Simulation summary

LaOsSbO6 in P312
functional: GGA-PBEsol
lowest q = 0 optical phonon frequency ν_opt (minus sign if imaginary): 111.6 cm-1

intermetallic Y3ZrRh4 in P4/mmm, (001) in-plane biaxial strain of +2%
functional: r2SCAN meta-GGA
length of lattice vector a: 3.417 Å
length of lattice vector c: 13.55 Å
density: 8.079 g cm⁻³
average nearest-neighbor distance: 2.911 Å
shortest Y–neighbor distance in the first coordination shell: 2.947 Å
longest Y bond length in the first coordination shell: 3.424 Å